{"compound": "O vacancy near the amorphous SiO₂/amorphous InGaZnO₄ interface (model 2)", "system": "1.3 Å from interface 2 in a-InGaZnO₄, coordinated by 2 In and 1 Zn", "method": "TASK", "remark": "one site in one model; the glass itself may hold the carrier; a lower structure may be missing; the same calculation in HSE06 missed its lab check", "transition level above valence band of amorphous InGaZnO4 (+2/0) [eV]": 1.97}
{"compound": "an O vacancy with added NH near the interface of amorphous Al2O3 on amorphous InGaZnO4", "system": "0.4 Å into the amorphous Al2O3 from interface 2", "method": "TASK", "remark": "one site in one model; a metastable level in HSE06; the passivant doesn't stay bonded at the defect; includes a wider rearrangement of the stack; an unsure charge correction; the same calculation in HSE06 missed its lab check", "transition level above valence band of amorphous InGaZnO4 (+3/+2) [eV]": 1.45}
{"compound": "O_i near the a-HfO₂/a-InGaZnO₄ interface", "system": "0.5 Å into the amorphous HfO2 from interface 1, bonded to 1 Hf + 1 O + 1 Zn at charge 0, bonded to 1 Hf + 1 In + 1 Zn at charge -2", "method": "TASK", "remark": "one site in one model; a metastable level in HSE06; its depth differs with its charge; the same calculation in HSE06 missed its lab check", "transition level above valence band of amorphous InGaZnO4 (0/-1) [eV]": 1.54}